Calculated properties

RPBE on rescaled r2SCAN geometries run on TiSi2 (titanium disilicide) (Cmcm), S_i, another low site, S next to 3 Si and 2 Ti, 1.36 Å from the nearest ideal Si site (remark: not checked against measurements) finished: E − E_ref (no ZPE, ref. = most stable site in r2SCAN, with S adjacent to 3 Si + 2 Ti) = -0.02 eV